Calculated properties

When LiCaMnH8 [I-4, No. 82] is calculated with r2SCAN, the in-plane (ab) hole effective mass is 6.1 mₑ.

When Tl3Cu3Ta2S8 [C2, No. 5] is calculated with r2SCAN+rVV10, the m_h* (∥ b) is 0.97 mₑ, the m* of holes at 19° from the normal to (100) is 3.2 mₑ and the hole effective mass m_h* at 19° from [001] is 4.2 mₑ.

When Pb2Np3S8 [C2/m, No. 12] is calculated with r2SCAN+rVV10, the m* of holes at 3° from the normal to (100) is 1.4 mₑ, the m_h* (∥ b) is 4.8 mₑ and the hole effective mass m_h* at 3° from [001] is 6.9 mₑ.

We ran r2SCAN on γ-CaP2O6 [Cc] and found that its m*_h (10° off [10−1]) is 14 mₑ, its m_h* (∥ b) is 21 mₑ and its m*_h (5° off [101]) is 23 mₑ.

We ran r2SCAN+rVV10 on C15H12CrN2O2S2 [P-1, No. 2] and found that its hole effective mass at 14° from the a axis is 39 mₑ.

We ran r2SCAN on CuZrF6 [P-1] and found that its hole effective mass m_h* at 29° from the b* axis is 14 mₑ and its hole effective mass at 6° from the a axis is 28 mₑ.

When Sc2Pd2BiSb [Pm, No. 6] is calculated with r2SCAN, the m_h* (∥ b) is 0.33 mₑ, the m* of holes at 14° from the normal to (100) is 0.34 mₑ and the hole effective mass m_h* at 14° from [001] is 0.37 mₑ.

We ran r2SCAN on K2NaAg3(CN)6 [P-31m, No. 162] and found that its in-plane (ab) hole effective mass is 2.1 mₑ and its hole effective mass along the c axis is 20 mₑ.

When AgAuF6 [R-3, No. 148] is calculated with r2SCAN, the in-plane (ab) hole effective mass is 0.65 mₑ and the hole effective mass along the c axis is 0.94 mₑ.

We ran r2SCAN on Rb2ZnPu3O12 [R-3m, No. 166] and found that its in-plane (ab) hole effective mass is 11 mₑ.

When Na4Y3ScO8 [R-3m, No. 166] is calculated with r2SCAN, the in-plane (ab) hole effective mass is 2.8 mₑ and the hole effective mass along the c axis is 4.0 mₑ.

When Rb2NaAgBr4 [Imma, No. 74] is calculated with r2SCAN+rVV10, the m_h* (∥ b) is 1.0 mₑ, the hole eff. mass (a direction) is 3.6 mₑ and the hole effective mass along the c axis is 21 mₑ.

We ran r2SCAN+rVV10 on KHfH2Cl8 [P-1, No. 2] and found that its m* of holes at 5° from the normal to (100) is 5.0 mₑ, its hole effective mass m_h* at 9° from [001] is 15 mₑ and its hole effective mass m_h* at 9° from the b* axis is 35 mₑ.

When CuFeAlO4 [C2221, No. 20] is calculated with r2SCAN+U, the m_h* (∥ b) is 3.8 mₑ, the hole eff. mass (a direction) is 7.7 mₑ and the hole effective mass along the c axis is 11 mₑ.

When RbScGeBr6 [P312] is calculated with r2SCAN+rVV10, the in-plane (ab) hole effective mass is 11 mₑ and the hole effective mass along the c axis is 17 mₑ.

We ran r2SCAN+rVV10 on Ag3AlSe3 [P21/c, No. 14] and found that its m_h* (∥ b) is 0.37 mₑ, its hole effective mass at 7° from the a axis is 0.62 mₑ and its hole mass 7° off the ab-plane normal is 5.0 mₑ.